Computed values

Calculations on cubic MgS2 (space group Pa-3, #205) (wavelength: 193) with HSE06 yield a HSE06 refractive index at 193 nm of 3.47 and a birefringence at 193 nm from the HSE06 band structure of 0.000.
Calculations on orthorhombic O2Te (space group Pbcn, #60) (wavelength: 193) with HSE06 yield a HSE06 refractive index at 193 nm of 2.28 and a birefringence at 193 nm from the HSE06 band structure of 0.195.
Calculations on CsSi8H (space group P2/m) (wavelength: 193) with HSE06 yield a HSE06 refractive index at 193 nm of 1.25 and a birefringence at 193 nm from the HSE06 band structure of 0.270.
With HSE06, we obtain for tetragonal F6MoTl3 (space group I4/m, #87) (wavelength: 193) a HSE06 refractive index at 193 nm of 2.09 and a birefringence at 193 nm from the HSE06 band structure of 0.061.
With HSE06, we obtain for tetragonal Ga2Te4Zn (space group I-42m, #121) (wavelength: 193) a HSE06 refractive index at 193 nm of 1.90 and a birefringence at 193 nm from the HSE06 band structure of 0.224.
With HSE06, we obtain for pyrochlore Lu2O7Ti2 (space group Fd-3m, #227) (wavelength: 193) a HSE06 refractive index at 193 nm of 2.03 and a birefringence at 193 nm from the HSE06 band structure of 0.000.
Calculations on α-Fe2O3 (space group R-3c, #167) (wavelength: 193) with HSE06 yield a HSE06 refractive index at 193 nm of 2.02 and a birefringence at 193 nm from the HSE06 band structure of 0.144.
Calculations on tetragonal NbO4Sc (space group I4_1md, #109) (wavelength: 193) with HSE06 yield a HSE06 refractive index at 193 nm of 2.39 and a birefringence at 193 nm from the HSE06 band structure of 0.447.
Calculations on monoclinic NbO5Ta (space group Cc, #9) (wavelength: 193) with HSE06 yield a HSE06 refractive index at 193 nm of 2.57 and a birefringence at 193 nm from the HSE06 band structure of 0.221.
With HSE06, we obtain for rhombohedral ordered Mg0.5Hg0.5S (space group R-3m, #166) (wavelength: 193) a HSE06 refractive index at 193 nm of 2.20 and a birefringence at 193 nm from the HSE06 band structure of 0.909.
With HSE06, we obtain for orthorhombic F6InMgMo (space group Imma, #74) (wavelength: 193) a HSE06 refractive index at 193 nm of 1.92 and a birefringence at 193 nm from the HSE06 band structure of 1.152.